First-principles data

Crystal & Case & Functional & Remark & Result \\
\hline
bare silicon (001) surface with a 2×1 reconstruction & band of the symmetric Si-Cl stretch of Cl bonded to Si (mixed with the motion of the slab's own bonds; Si-Si stretch of Si bonded to two Cl and two Si; one mode per cell) at the reacting site after the step SiCl2(g) → SiCl2* (at the two atoms of one dimer (bare Si and bare Si)), cell area 2.4 nm² & r2SCAN+rVV10 & not checked against measurements; this method's intensities are noisy on Si and Ge, and weak ones by twofold or more; the product may have lower forms; less sure, as it couples to atoms that were held & infrared band strength per cell for out-of-plane polarisation 13 km/mol \\
α-cristobalite SiO$_{2}$(101) slab bearing 4.9 single silanols (≡Si-OH) per square nanometer of surface & band of the rock of CH3 bonded to C (2 modes per cell) at the reacting site after the step O-H* + Ru(EtCp)(dmpd) → O-Ru(EtCp)* + Hdmpd (dmpd = 2,4-dimethylpentadienyl), cell area 1.6 nm² & PBEsol & not checked against measurements; the product may have lower forms; rough, from few k-points & IR intensity per cell summed over both in-plane directions 9.3 km/mol \\
β-Si$_{3}$N$_{4}$(0001) with surface densities of 6.0 nm⁻² for NH$_{2}$ and 6.0 nm⁻² for NH & band of the antisymmetric N-H stretch of hydrogen-bonded NH2 bonded to Si (one mode per cell) at the reacting site after the step N-H* + MoCl5 → N-MoCl4* + HCl, cell area 1.5 nm² & rev-vdW-DF2 & not checked against measurements; the product may have lower forms & infrared band strength per cell for out-of-plane polarisation 18 km/mol \\
(2×1)-reconstructed Ge(100) surface with each dimer capped by one OH and one H and all OH on the same side of the row & band of the antisymmetric C-H stretch of CH3 bonded to C (6 modes per cell) at the reacting site after the step O-H* + Hf(NEtMe)4 → O-Hf(NEtMe)3* + HNEtMe, cell area 1.3 nm² & r2SCAN+rVV10 & not checked against measurements; this method's intensities are noisy on Si and Ge, and weak ones by twofold or more; the product may have lower forms & infrared band strength per cell for out-of-plane polarisation 46 km/mol \\
bare Ru(0001) surface & band of the in-plane vibration of H bonded to three Ru (the lower in wavenumber of 2 such; one mode per cell) at the reacting site after the step aniline → NHPh* + H* (aniline dissociates at a bond to H), cell area 1.0 nm² & rev-vdW-DF2 & not checked against measurements; the product may have lower forms & infrared band strength per cell for out-of-plane polarisation 0.4 km/mol \\
hydroxylated α-Al$_{2}$O$_{3}$(0001) with a bridging OH density of 15.3 nm⁻² & band of the antisymmetric Mo-F stretch of F bonded to Mo (mixed with the skeletal bend at Al bonded to six O; one mode per cell) at the reacting site after the step O-H* + O-MoF5* → (O)2MoF4* + HF (earlier: MoF6 binds at O-H and loses F as HF), cell area 1.4 nm² & rev-vdW-DF2 & not checked against measurements; the product may have lower forms; less sure, as it couples to atoms that were held & infrared band strength per cell for out-of-plane polarisation 0.1 km/mol \\
hydroxylated monoclinic HfO2(001), with 7.6 bridging OH per nm² & band of the antisymmetric C-H stretch of CH3 bonded to Si (6 modes per cell) at the reacting site after the step O-H* + SiMe3(NMe2) → O-SiMe3* + HNMe2, 1.1 nm² cell & r2SCAN+rVV10 & not checked against measurements; the product may have lower forms & infrared band strength per cell for out-of-plane polarisation 22 km/mol \\
AlN(10$\bar{1}$0) with NH$_{2}$ and H coadsorbed one per site on all first-layer Al and N atoms respectively & band of the N-H stretch of weakly hydrogen-bonded NH bonded to three Al (2 modes per cell) at the reacting site before the step N-H* + HfCl4 → N-HfCl3* + HCl, cell area 0.9 nm² & r2SCAN+rVV10 & not checked against measurements & infrared band strength per cell for out-of-plane polarisation 33 km/mol \\